Within ωB97M-V//ωB97X-D3(BJ), gaseous TeH(NiPr2) (name: (diisopropylamido)hydridotellurium) is found to have a N 2p AO contribution to the ionized MO (vertical ionization) of 71 %, a C 2p AO contribution to the ionized MO (vertical ionization) of 15 %, a H 1s AO contribution to the ionized MO (vertical ionization) of 8 % and a r_rms of the orbital vacated on vertical ionisation of 1.7 angstrom. Within ωB97M-V//ωB97X-D3(BJ), gaseous GaMe2(hmds) (name: (bis(trimethylsilyl)amido)dimethylgallium) is found to have a N 2p AO contribution to the ionized MO (vertical ionization) of 62 %, a C 2p AO contribution to the ionized MO (vertical ionization) of 27 %, a C 2s AO contribution to the ionized MO (vertical ionization) of 4 % and a r_rms of the orbital vacated on vertical ionisation of 2.1 angstrom. Within ωB97M-V//ωB97X-D3(BJ), gaseous Cu(OH)(iPr-amd) (name: (N,N'-diisopropylacetamidinato)(hydroxo)copper) is found to have a N 2p AO contribution to the ionized MO (vertical ionization) of 83 %, a C 2p AO contribution to the ionized MO (vertical ionization) of 7 % and a r_rms of the orbital vacated on vertical ionisation of 1.9 angstrom. gaseous Cu(nacnac)(SMe2) (name: (dimethyl sulfide)(N,N'-dimethyl-2,4-pentanediiminato)copper) was studied in ωB97M-V//ωB97X-D3(BJ), where its N 2p AO contribution to the ionized MO (vertical ionization) equals 46 %, its C 2p AO contribution to the ionized MO (vertical ionization) equals 42 %, its H 1s AO contribution to the ionized MO (vertical ionization) equals 5 % and its r_rms of the orbital vacated on vertical ionisation equals 2.1 angstrom.